{"compound": "amorphous InGaZnO4 with a surface OH concentration of 6.9 per nm²", "system": "reaction O-GaEt2* + H2O → O-GaEt(OH)* + C2H6 (co-reactant's ligand exchange; following O-H* + GaEt3 → O-GaEt2* + C2H6; the grafted Ga is bonded to two O of the surface), cell cross-section 1.16 nm² parallel to the surface", "method": "rev-vdW-DF2//r2SCAN+rVV10", "remark": "r2SCAN+rVV10 missed its lab check on barriers; a lower path may exist; one patch of a glass that a learned potential made; other bonds change too", "energy barrier measured from the adsorbed state [eV]": 1.20}
{"compound": "MoI4/Mo(321)", "method": "rev-vdW-DF2", "remark": "this method missed its lab check on binding energies; some starts fell apart, so it may be short-lived", "ΔG_ads (harmonic approximation, 200 °C, 10 Pa) [eV]": -5.42, "ΔG_ads (harmonic approximation, 300 °C, 10 Pa) [eV]": -5.12, "ΔG_ads (harmonic approximation, 400 °C, 10 Pa) [eV]": -4.83}
{"compound": "intermetallic ZrSn2", "space_group": "Fddd", "system": "r2SCAN-relaxed structure, a < b < c", "method": "HSE06 hybrid DFT", "areal ballistic conductance for transport normal to the (001) plane [×10¹⁵ S/m²]": 0.370, "areal ballistic conductance for transport normal to the (100) plane [×10¹⁵ S/m²]": 0.447, "areal ballistic conductance for transport normal to the (010) plane [×10¹⁵ S/m²]": 0.388, "areal ballistic conductance for transport normal to the (110) plane [×10¹⁵ S/m²]": 0.430, "areal ballistic conductance for transport normal to the (101) plane [×10¹⁵ S/m²]": 0.423, "areal ballistic conductance for transport normal to the (011) plane [×10¹⁵ S/m²]": 0.411}
{"compound": "wurtzite-structure GaN containing 33.3 at.% magnesium and 16.7 at.% niobium relative to total cations", "system": "zero external stress, random alloy modelled by one Ga24Mg16Nb8N48 SQS, no domain walls", "method": "DFT-LDA", "remark": "the same calculation in r2SCAN+rVV10 missed its lab check", "d33 piezoelectric coefficient [pm/V]": 17.0, "d31 piezoelectric coefficient [pm/V]": -5.9, "d15 piezoelectric coefficient [pm/V]": -3.3, "effective piezoelectric coefficient d33,f of a clamped film along c [pm/V]": 10.59}
{"compound": "Hf0.5Zr0.5O2:Gd (Pca2₁, 6.25% cation-site substitution, 1.56% of O sites vacant for charge balance)", "system": "uniform switching with polar-spacer interchange, (111) film, ε_biax = -1%, one quasirandom Hf15Zr15Gd2O63 cell", "method": "HSE06 on r2SCAN+rVV10 geometries", "remark": "4f levels left out", "calculated bandgap (at the transition state) [eV]": 5.2}
{"compound": "intermetallic PtAg3", "space_group": "Pm-3m", "system": "r2SCAN lattice parameters and atomic positions", "method": "PBEsol + Boltzmann transport with a constant relaxation time", "remark": "the same calculation in r2SCAN missed its lab check on Hall coefficients for a constant mean free path", "normal Hall coefficient at 295 K (low field, negative for n-type conduction) [×10⁻¹⁰ m³/C]": -1.10}
{"compound": "gas-phase reaction La(OH)3 → La(OH)2 + OH", "method": "ωB97M(2)//PBE0-D3(BJ)", "remark": "not checked against measurements", "DH_298 (bond dissociation enthalpy) [kJ/mol]": 500.9}
{"compound": "free pair of neutral chlorine and rhodium atoms", "system": "minimum-energy electronic state among those found", "method": "scalar-relativistic r2SCAN", "energy difference ΔE between the second-lowest and lowest electronic configurations found at a separation of 0.25 Å [eV]": 0.05, "energy difference ΔE between the second-lowest and lowest electronic configurations found at a separation of 0.3 Å [eV]": 0.19, "energy difference ΔE between the second-lowest and lowest electronic configurations found at a separation of 0.35 Å [eV]": 0.11, "energy difference ΔE between the second-lowest and lowest electronic configurations found at a separation of 0.9 Å [eV]": 0.37, "energy difference ΔE between the second-lowest and lowest electronic configurations found at a separation of 1 Å [eV]": 0.29, "energy difference ΔE between the second-lowest and lowest electronic configurations found at a separation of 1.1 Å [eV]": 0.10}
{"compound": "β-Si3N4(0001) with 6.0 F and 6.0 NH per nm²", "system": "F atom (bonded to N of the surface) of reacted F2 (split into F (on N) and F (on Si)), adsorbed at an areal density of 0.67/nm²", "method": "PBEsol ΔSCF on r2SCAN+rVV10 geometries", "remark": "not checked against measurements; other products may be lower; less sure, as electrons probably drifted into a level that the hole pulls down", "ΔEB(F 1s) relative to F-bound F in F2 gas [eV]": -6.07}
{"compound": "hydroxyl-covered monoclinic HfO2(-111) with OH densities of 2.3 nm⁻² (terminal) and 2.3 nm⁻² (bridging)", "system": "Si atom (in C3H9Si; bonded to 3 C, and to O of the surface) of reacted SiMe3(OMe) (split into C3H9Si (on O) and CH3O (on Hf)), adsorbed at an areal density of 0.76/nm²", "method": "r2SCAN+rVV10", "remark": "other products may be lower", "smallest bonded Si–C distance [Å]": 1.85, "longest Si-C bond distance [Å]": 1.86, "length of the Si-O bond to the substrate [Å]": 1.69, "height relative to the topmost heavy atom of the surface before adsorption [Å]": 2.0}
{"compound": "hydroxylated (-111) surface of monoclinic ZrO2, with 4.5 bridging OH groups per nm²", "system": "tetrakis(dimethylamido)molybdenum adsorbed, cell footprint 1.33 nm²", "method": "r2SCAN+rVV10", "remark": "includes a rearrangement of the surface", "shift in the slab cell's dipole moment caused by adsorption (positive end towards vacuum counted as positive) [e Å]": 0.21, "zero-point energy (ZPE) contribution to the adsorption energy [eV]": 0.19, "ΔS_ads (harmonic, 250 °C, 1 bar) [J/(mol K)]": -278}
{"compound": "first transition state in the aqueous cleavage of the Si-O bond of Si(CH(CH3)2)(OH)2-OSiH3 (a cluster model of a low-k film or a silane's monolayer) by HF2⁻", "system": "3 further explicit waters, etchant at 1 mol/L, associative path; at this point: Si-F forms", "method": "ωB97M-V/SMD//B3LYP-D4", "Si-O WBO (bond to leaving group)": 0.63, "net atomic charge of the silicon centre from intrinsic atomic orbitals [e]": 1.78, "IAO charge on the leaving O [e]": -1.03, "forming-bond Si–F Wiberg index": 0.22}
{"compound": "gaseous BCl2(NMe2)", "system": "name: dichloro(dimethylamino)borane", "method": "ωB97M-V//ωB97X-D3(BJ)", "remark": "the ion is at best metastable", "B 2p contribution to the orbital occupied by the extra electron at the optimized anion geometry [%]": 38, "B 2s contribution to the orbital occupied by the extra electron at the optimized anion geometry [%]": 16, "Cl 3p contribution to the orbital occupied by the extra electron at the optimized anion geometry [%]": 13, "N 2p contribution to the orbital occupied by the extra electron at the optimized anion geometry [%]": 10, "portion of the geometry-optimised anion's extra-electron orbital falling outside the shells occupied in the free atoms [%]": 17, "√⟨r²⟩ of the excess-electron orbital at the anion's equilibrium structure [Å]": 2.2}
{"compound": "wurtzite Al0.67Sc0.33N(0001) film sandwiched between Si-terminated CoSi2(111) electrodes under short-circuit conditions", "system": "8 cation planes thick, ordered alloy with zigzag chains of the rarer cation, fluorite-type CoSi2 strained to fit the film, abrupt single-domain model, polarized from bottom to top, with one N moved from the film's outermost layer into the electrode at the bottom interface, one per 83 Å², neutral cell, planes counted from the interface that the polarization points away from", "method": "r2SCAN+rVV10", "remark": "not checked against measurements; an electrode reconstructed", "Bader charge averaged over the cations in cation plane 1 [e]": 2.15, "Bader charge averaged over the cations in cation plane 2 [e]": 2.23, "Bader charge averaged over the cations in cation plane 3 [e]": 2.23, "Bader charge averaged over the cations in cation plane 4 [e]": 2.23, "Bader charge averaged over the cations in cation plane 5 [e]": 2.23, "Bader charge averaged over the cations in cation plane 6 [e]": 2.23}
{"compound": "atomic C adlayer on the Si/Ti-terminated C54-TiSi2(131) surface (a < b < c)", "system": "1.11 nm² of surface per periodic cell", "method": "rev-vdW-DF2", "remark": "the surface itself rearranges; at best metastable in rev-vdW-DF2; may be far too high, as forms that rebuild the surface were set aside", "Φ at 10.9 adsorbates per nm² [eV]": 4.78, "mean Bader partial charge summed over each adsorbate, at 10.9 adsorbates per square nanometer [e]": -2.28}
{"compound": "MoSi2(110)/TaN(111)/MoSi2(110) trilayer (C11b MoSi2, 7 atomic layers of Ta-terminated rock-salt TaN)", "system": "written from the bottom layer up, lattice-matched with 3:7:3 surface cells, strains up to 3.3%, close-packed rows misoriented by 19° at the lower interface and 19° at the upper", "method": "PBEsol + Landauer transport", "remark": "the same calculation in r2SCAN missed its lab check on sharp joins of pure metals; an idealized interface; sensitive to the cell, as the crystal has few channels; a lower structure may exist", "area-normalized resistance [fΩ m²]": 12.5, "average reflection probability R [%]": 60.8, "G/A (Landauer) [×10¹⁵ S/m²]": 0.04859}
{"compound": "gas-phase reaction Ni(CO)3(PEt3) → Ni(CO)3 + PEt3", "method": "a collision-limit estimate on ωB97M(2)//PBE0-D3(BJ)", "remark": "not checked against measurements", "maximum possible log10 k∞ at 200 °C, k∞ in s⁻¹": -2.0, "maximum possible log10 k∞ at 300 °C, k∞ in s⁻¹": 1.7, "maximum possible log10 k∞ at 400 °C, k∞ in s⁻¹": 4.4}
{"compound": "an isolated pair of neutral B and Fe atoms", "system": "lowest electronic state found, head-on collision, by centre-of-mass energy", "method": "scalar-relativistic Hartree-Fock", "remark": "not checked against measurements", "classical turning point at 3000 eV [Å]": 0.192}
{"compound": "amorphous In-Ga-Zn-O (In:Ga:Zn = 4:2:3)", "system": "Zn atom (bonded to 5 O at 1.96 to 2.16 Å), sample 4, generated by quenching, no defect introduced", "method": "HSE06 on r2SCAN geometries", "remark": "such values missed their lab check; a learned potential made the glass", "C_Q (e²qQ/h) of ⁶⁷Zn [MHz]": -24.7}
{"compound": "unsupported 8-cation-layer (101) slab cleaved from ferroelectric o-Hf0.5Zr0.5O2 (Pca21)", "system": "polar axis c, Hf and Zr in alternate planes, with 1 × (O replaced by N on the positive face and H⁺ added on the negative face) per 37 Å² cell", "method": "one-shot HSE06 on r2SCAN+rVV10 orbitals and geometries", "remark": "this method missed its lab check; sensitive to the arrangement of H; the k-mesh can miss a band edge", "ionisation potential from the bulk valence band maximum at the positively polarised face [eV]": 7.19, "bulk-referenced ionization potential of the negatively polarized surface [eV]": 6.80}
{"compound": "substitutional Zn impurity at a lattice site 2.2 Å beneath the (110) surface of Ta", "method": "RPBE on rescaled rev-vdW-DF2 geometries", "remark": "the same calculation in rev-vdW-DF2 missed its lab check on pure metals", "reaction energy ΔE for host + Zn(s) → Zn-substituted host + Ta(s) [eV]": 0.71, "energy of segregation from the corresponding site 4.6 Å deep to this site (negative if favorable) [eV]": 0.31}
{"compound": "amorphous In-Ga-Zn-O (In:Ga:Zn = 1:3:2)", "system": "Zn atom (bonded to 4 O; 3.24 Å from the defect) at an O vacancy (charge 0; the missing O was bonded to 1 In, 1 Ga and 1 Zn; nearest metals Zn at 1.7 Å, In at 2.0 Å, Ga at 2.6 Å, Zn at 3.2 Å and Ga at 3.6 Å)", "method": "r2SCAN meta-GGA", "remark": "such values missed their lab check; a learned potential made the glass", "C_Q (e²qQ/h) of ⁶⁷Zn [MHz]": 25.3, "quadrupole asymmetry parameter η": 0.53}
{"compound": "wurtzite-structure GaN containing 4.17 at.% zinc and 4.17 at.% zirconium relative to total cations", "system": "no applied stress, one SQS realization with cell contents Ga44Zn2Zr2N48", "method": "HSE06 hybrid DFT", "remark": "not checked against measurements", "low-frequency dielectric constant for E ⊥ c, clamped cell": 9.64, "εzz (static, z ∥ c) at constant strain": 10.97}
{"compound": "rock salt Al0.75Sc0.25N with Zr on 12.5% of the cation sites and compensating vacancies on 4.17% of the cation sites", "system": "stress-free, one quasi-random Al28Sc12Zr6N48 cell", "method": "HSE06 on r2SCAN+rVV10 geometries", "remark": "this method missed its lab check", "calculated bandgap (counting any defect levels) [eV]": 1.5}